| compound | system | method | remark | ΔE(9→3) under a dimer row, negative when favorable [eV] |
|---|---|---|---|---|
| Br-covered Si(001)-2×1 | neutral Te atom on Si's site, 2.36 nm² cell | RPBE//r2SCAN+rVV10 | r2SCAN+rVV10 missed its lab check; includes a rearrangement of the surface | -0.09 |